## Na2LiBiO4 (P2/c, No. 13)
an optimally tuned hybrid (PBE-based, with a spin-orbit correction) results
calculated excess of the least direct gap over the band gap, by the optimally tuned hybrid: 0.24 eV